First-principles data

tetragonal CaIn2Te4 in I4/m was studied in HSE06, where its a equals 8.543 angstrom, its lattice constant c equals 7.261 angstrom, its ρ_calc equals 4.889 g cm⁻³ and its ⟨dNN⟩ equals 2.865 angstrom.
Within TM, orthorhombic NbO4Sc in Cmc21 is found to have a volume per atom of 13 Å^3/atom.
Within HSE06, orthorhombic BeCd2Hg2S5 in Imm2 is found to have a lowest Γ-point phonon frequency excluding acoustic modes (imaginary reported as negative) of 21.82 1/cm.
trigonal AlGaNP in P3m1 was studied in PET-OMat-S (machine-learned potential), where its VRH shear modulus G equals 52.03 GPa, its modulus of elasticity (Hill average) equals 132.7 GPa, its single-crystal elastic constant C11 equals 163.2 GPa, its single-crystal elastic constant C12 equals 54.46 GPa, its single-crystal elastic constant C13 equals 56.04 GPa and its single-crystal elastic constant C33 equals 238.7 GPa.